* cubic antiperovskite Ca3GeO (space group Pm-3m, #221), ε_biax = +2% in the (001) plane: WC total energy per atom referenced to zero strain 6.915 meV/atom, average in-plane stress (tensile positive) 2.673 GPa